First-principles data

r2SCAN+U predicts that Fe3CrO6 (space group C2, monoclinic) has a formation energy from the elements of -1.83 eV per atom.